{"formula": "amorphous SiO2 with 4.1 OH per nm²", "case": "tetrakis(dimethylamido)hafnium adsorbed on a full inhibitor layer of bis(dimethylamino)dimethylsilane (bound by SiMe2(NMe2)2 + H* → SiC4H12N* + C2H7N; 2.1 per nm²), less one molecule per cell,, 1.45 nm² cell, gas at 10 Pa", "xc": "transition-state theory on rev-vdW-DF2//r2SCAN+rVV10", "remark": "not checked against measurements; one patch of a glass that a learned potential made; the reference layer relaxed to a lower form; the slab has a lower form; with estimated vibrations", "log10 θeq of the intact molecule at 250 °C, neglecting reactions": -9.6}
{"formula": "model native oxide of Cu: Cu2O(100), bridging OH coverage 5.6 per nm²", "case": "pentakis(dimethylamido)tantalum adsorbed, 1.43 nm² cell, gas at 10 Pa", "xc": "transition-state theory on optB88-vdW//r2SCAN+rVV10", "remark": "not checked against measurements", "log10 θeq of the intact molecule at 250 °C, neglecting reactions": -3.8}
{"formula": "bare Cu(111)", "case": "(dimethylamino)trimethylsilane adsorbed, 0.88 nm² cell, gas at 10 Pa", "xc": "transition-state theory on r2SCAN+rVV10", "log10 θeq of the intact molecule at 250 °C, neglecting reactions": -5.4}
{"formula": "bare Mo(110)", "case": "tetrakis(dimethylamido)zirconium adsorbed, 1.12 nm² cell, gas at 10 Pa", "xc": "transition-state theory on rev-vdW-DF2//r2SCAN+rVV10", "remark": "this method missed its lab check on desorption; crowded by its periodic images", "log10 θeq of the intact molecule at 250 °C, neglecting reactions": 0.0}
{"formula": "F/TiN(111) (1 ML, adsorbed at the next-layer N sites)", "case": "tricarbonyl(trimethylenemethane)ruthenium adsorbed, 0.93 nm² cell, gas at 10 Pa", "xc": "transition-state theory on optB88-vdW//r2SCAN+rVV10", "remark": "not checked against measurements", "log10 θeq of the intact molecule at 250 °C, neglecting reactions": -9.0}
{"formula": "amorphous Al2O3 with 7.2 OH per nm²", "case": "MoOF4 adsorbed on a full inhibitor layer of aniline (bound by aniline + OH* → C6H6N* + H2O; 4.5 per nm²), less one molecule per cell,, 1.11 nm² cell, gas at 10 Pa", "xc": "transition-state theory on optB88-vdW//r2SCAN+rVV10", "remark": "not checked against measurements; one patch of a glass that a learned potential made; the adsorbed precursor has a lower state, perhaps behind a barrier; the slab has a lower form; with estimated vibrations", "log10 θeq of the intact molecule at 400 °C, neglecting reactions": -5.4}
{"formula": "pristine W(110)", "case": "tetrakis(dimethylamido)hafnium adsorbed on a full inhibitor layer of pyrrole (bound by pyrrole → C4H4N* + ½ H2; 4.7 per nm²), less one molecule per cell,, 1.48 nm² cell, gas at 10 Pa", "xc": "transition-state theory on r2SCAN+rVV10", "remark": "not checked against measurements; with estimated vibrations", "log10 θeq of the intact molecule at 250 °C, neglecting reactions": -4.7}
{"formula": "amorphous Ta2O5 surface with an OH density of 4.7 nm⁻²", "case": "tricarbonyl(trimethylenemethane)ruthenium adsorbed on a full inhibitor layer of butanethiol (bound by BuSH + OH* → C4H9S* + H2O; 3.1 per nm²), 1.27 nm² cell, gas at 10 Pa", "xc": "transition-state theory on rev-vdW-DF2//r2SCAN+rVV10", "remark": "not checked against measurements; one patch of a glass that a learned potential made; the slab has a lower form; with estimated vibrations", "log10 θeq of the intact molecule at 250 °C, neglecting reactions": -9.1}
{"formula": "pristine Ru(0001)", "case": "bis(ethylcyclopentadienyl)ruthenium adsorbed on a full inhibitor layer of trichloro(propyl)silane (bound by Si(nPr)Cl3 → SiC3H7Cl* + 2 Cl*; 1.3 per nm²), less one molecule per cell,, 1.57 nm² cell, gas at 10 Pa", "xc": "transition-state theory on optB88-vdW//r2SCAN+rVV10", "remark": "not checked against measurements; with estimated vibrations", "log10 θeq of the intact molecule at 250 °C, neglecting reactions": 0.0}
{"formula": "amorphous HfO2 with 6.7 OH per nm²", "case": "tetrakis(dimethylamido)hafnium adsorbed on a full inhibitor layer of butanethiol (bound by BuSH + OH* → C4H9S* + H2O; 3.3 per nm²), less one molecule per cell,, 1.19 nm² cell, gas at 10 Pa", "xc": "transition-state theory on r2SCAN+rVV10", "remark": "not checked against measurements; one patch of a glass that a learned potential made; with estimated vibrations", "log10 θeq of the intact molecule at 250 °C, neglecting reactions": -10.2}
{"formula": "hydroxylated monoclinic ZrO2(-111), with 4.5 bridging OH per nm²", "case": "MoCl5 adsorbed on a full inhibitor layer of trimethoxy(propyl)silane (bound by Si(nPr)(OMe)3 + H* → SiC5H13O2* + CH4O; 2.3 per nm²), 1.33 nm² cell, gas at 10 Pa", "xc": "transition-state theory on optB88-vdW//r2SCAN+rVV10", "remark": "not checked against measurements; with estimated vibrations", "log10 θeq of the intact molecule at 400 °C, neglecting reactions": -9.4}
{"formula": "bare NiSi(010), in the setting Pnma, whose b is the shortest axis", "case": "(dimethylamino)trimethylsilane adsorbed, 1.13 nm² cell, gas at 10 Pa", "xc": "transition-state theory on rev-vdW-DF2//r2SCAN+rVV10", "remark": "not checked against measurements; the slab has a lower form", "log10 θeq of the intact molecule at 250 °C, neglecting reactions": -3.4}
{"formula": "amorphous TiO2 with 4.1 OH per nm²", "case": "bis(ethylcyclopentadienyl)ruthenium adsorbed on a full inhibitor layer of butylphosphonic acid (bound by BuPO3H2 + OH* → PC4H10O3* + H2O; 3.4 per nm²), 1.46 nm² cell, gas at 10 Pa", "xc": "transition-state theory on HSE06-D3(BJ)//r2SCAN+rVV10", "remark": "not checked against measurements; one patch of a glass that a learned potential made; with estimated vibrations", "log10 θeq of the intact molecule at 250 °C, neglecting reactions": -6.4}
{"formula": "Si(100)-(2×1) with two H per dimer, one on each dimer atom", "case": "methoxo(methyl)bis(methylcyclopentadienyl)hafnium adsorbed, 1.18 nm² cell, gas at 10 Pa", "xc": "transition-state theory on optB88-vdW//r2SCAN+rVV10", "remark": "not checked against measurements", "log10 θeq of the intact molecule at 250 °C, neglecting reactions": -6.8}
{"formula": "amorphous Si3N4 with surface densities of 4.3 NH2 and 4.3 NH per nm²", "case": "bis(cyclopentadienyl)ruthenium adsorbed on a full inhibitor layer of acetic acid (bound by AcOH + NH2* → C2H3O2* + NH3; 4.3 per nm²), less one molecule per cell,, 1.16 nm² cell, gas at 10 Pa", "xc": "transition-state theory on HSE06-D3(BJ)//r2SCAN+rVV10", "remark": "not checked against measurements; one patch of a glass that a learned potential made; the slab has a lower form; with estimated vibrations", "log10 θeq of the intact molecule at 250 °C, neglecting reactions": -5.0}